DFT results

When GaZn14Mg in Amm2 is calculated with DFT (r2SCAN), the optical absorption per unit volume of a small spherical particle in water between 400 and 700 nm is 4.2 μm²/μm³ and the optical absorption per unit volume of a small spherical particle in water between 700 and 1350 nm is 2.1 μm²/μm³.